DFT results

At the r2SCAN meta-GGA level, Pr6Zn5 [Immm] shows a density of 6.54 g/cm³, an energy above competing phases of 43 meV/atom and a states at Fermi level of 1.00 per eV per atom. At the r²SCAN+rVV10 level, Ce₃TlO [No. 221] shows a density of 8.83 g/cm³, an energy above competing phases of -19 meV/atom, a cohesive energy of 5.11 eV/atom and a states at Fermi level of 1.06 per eV per atom. At the r2SCAN meta-GGA level, Sr₂VO₄Br [No. 57] shows a density of 4.32 g/cm³, an energy above competing phases of -28 meV/atom and a cohesive energy of 5.67 eV/atom. At the r2SCAN meta-GGA level, YScSe₃ [No. 62] shows a density of 5.07 g/cm³, an energy above competing phases of 22 meV/atom and a cohesive energy of 5.21 eV/atom. At the revTPSS level, Dy₂Co₂Ga [No. 71] shows a density of 9.73 g/cm³ and a states at Fermi level of 0.65 per eV per atom. At the r2SCAN meta-GGA level, NdPt3B [P4mm] shows a density of 14.98 g/cm³, an energy above competing phases of -40 meV/atom and a states at Fermi level of 0.12 per eV per atom. At the r²SCANh level, La₂₄In₇O₄₅(BO₃) [No. 8] (spin polarization neglected) shows a density of 6.23 g/cm³. At the vdW-DF-cx level, 2H-tin(IV) sulfide [No. 164] shows a density of 4.45 g/cm³ and an energy above competing phases of -48 meV/atom. Experimentally, it has a density of 4.49 g/cm³. At the r²SCAN+rVV10 level, HgGeTe [No. 156] shows a density of 8.19 g/cm³, an energy above competing phases of 133 meV/atom, a cohesive energy of 2.40 eV/atom and a states at Fermi level of 0.21 per eV per atom. At the r2SCAN meta-GGA level, Ta2Be17 [R-3m] shows a density of 5.14 g/cm³, an energy above competing phases of -26 meV/atom, a cohesive energy of 4.43 eV/atom and a states at Fermi level of 0.19 per eV per atom. In experiments on Ta2Be17 (R-3m), the density is 5.041 g/cm³ (X-ray density). According to r²SCAN+rVV10, La₄Pd₃SnSb₈ [No. 111] (spin polarization neglected) has a density of 7.89 g/cm³, a cohesive energy of 4.43 eV/atom and a states at Fermi level of 0.286 per eV per atom. According to r²SCAN+rVV10, Sc3ZnO [Pm-3m] has a density of 4.41 g/cm³, an energy above competing phases of -61 meV/atom, a cohesive energy of 4.98 eV/atom and a states at Fermi level of 0.42 per eV per atom.